Compound; Space group; Method; Remark; −Δ(Eg,dir − Eg) at ΔV/V = +1% (HSE06) [meV]
NbNdCa2O6; Pc; derived from HSE06 under pressure (with r²SCAN's cells and pressures); 4f levels left out; -3.4